DFT results

1. Mg2ZnO3 (space group C2/m, No. 12), (010) plane strained biaxially by -1%: DFT (PBEsol) electron effective mass m* 0.29 m_0
2. SiGe3O8 (space group C2), -1% uniaxial strain along [010]: GLLB-SC electron effective mass m* 0.56 m_0
3. CsCaH3 (space group Pm-3m, No. 221), (111) plane strained biaxially by -1%: DFT (PBEsol) electron effective mass m* 0.42 m_0
4. Al2LuScO6 (space group P-6m2, No. 187): DFT (PBEsol) electron effective mass m* 0.31 m_0
5. ordered In0.2Al0.8N (space group R-3m, No. 166), (0001) plane strained biaxially by -1.5%: AM05 electron effective mass m* 0.54 m_0
6. GaAl2N3 (space group C222, No. 21), +3% biaxial strain parallel to (100), zero out-of-plane strain: DFT (PBEsol) electron effective mass m* 0.24 m_0
7. BiSbSe3, 2D sheet: DFT (PBE) electron effective mass m* 0.11 m_0
8. K4SrSe2I2 (space group P4/mmm, No. 123): DFT (PBEsol) electron effective mass m* 0.34 m_0
9. ordered Cd0.75Zn0.25Se (space group Cm, No. 8): GLLB-SC electron effective mass m* 0.10 m_0
10. rhombohedral BaTiO3, (0001) plane strained biaxially by -1.5%: DFT (PBEsol) electron effective mass m* 0.81 m_0 [measured: unstrained BaTiO3 (phase not stated): electron mass 10 m_e (smallest effective mass, slightly oxygen-deficient)]
11. ScInAl2As4 (space group P3m1, No. 156), (0001) plane strained biaxially by -1.5%: DFT-LDA electron effective mass m* 1.06 m_0
12. PbSi9 (space group I-4, No. 82): r2SCAN meta-GGA electron effective mass m* 0.26 m_0
13. Ca2PH (space group P3m1, No. 156): rSCAN electron effective mass m* 1.14 m_0
14. tetragonal SrBi2Ta2O9: AM05 electron effective mass m* 0.44 m_0
15. Ca3AsSb (space group Pmm2, No. 25), +2% biaxial strain parallel to (001), zero out-of-plane strain: DFT (PBE) (remark: doubtful) electron effective mass m* 0.29 m_0
16. Na6Cl5Br (space group Cmmm, No. 65), (010) plane strained biaxially by -1.5%: DFT-LDA electron effective mass m* 0.37 m_0
17. ordered Zr1.5Ti0.5O3Se (space group Pm, No. 6), at p = 6 GPa: DFT-LDA electron effective mass m* 2.31 m_0
18. thortveitite-type Cd2As2O7 (space group C2/m, No. 12), (001) plane strained biaxially by +0.75%: DFT-LDA electron effective mass m* 0.27 m_0
19. Ba3SrTa2O9 (space group P-3m1, No. 164), (0001) plane strained biaxially by -4.5%: DFT (PBEsol) electron effective mass m* 0.57 m_0
20. W2Se3S (space group Cm), +3% biaxial strain in the (100) plane: optB88-vdW (remark: doubtful) electron effective mass m* 0.47 m_0
21. Mg2HgZn3Te6 (space group P3m1, No. 156): DFT (PBEsol) electron effective mass m* 0.07 m_0
22. ordered Cd0.25Hg0.25Zn0.5S (space group Cm, No. 8), (100) plane strained biaxially by -1%: DFT (PBEsol) electron effective mass m* 0.11 m_0
23. GaAl2PAs2 (space group P3m1, No. 156), uniaxially strained by +0.75% along [0001]: r2SCAN meta-GGA electron effective mass m* 0.34 m_0
24. ordered CaZr0.5Ti0.5O3 (space group P4/mmm, No. 123): DFT (PBE) electron effective mass m* 0.59 m_0
25. SnSiO4 (space group C2): DFT-LDA electron effective mass m* 0.63 m_0
26. Zn2GeSiN4 (space group P21): DFT (PBEsol) electron effective mass m* 0.26 m_0
27. ordered MgAl0.5Ga1.5O4 (space group R-3m, No. 166): mBJ electron effective mass m* 0.40 m_0
28. HfGeO4 (space group C2/m): rSCAN electron effective mass m* 0.48 m_0
29. K2NiF4-type Ca2SiO4, (110) plane strained biaxially by +1%: r2SCAN meta-GGA electron effective mass m* 0.63 m_0
30. In3Al3P2As4 (space group Cm, No. 8), (010) plane strained biaxially by +0.8%: DFT (PBEsol) electron effective mass m* 0.07 m_0
31. Al2BN3 (space group P6_3mc, No. 186), at p = 8 GPa: r2SCAN meta-GGA electron effective mass m* 0.49 m_0
32. SnHfO3 (space group R-3, No. 148): optB88-vdW electron effective mass m* 0.95 m_0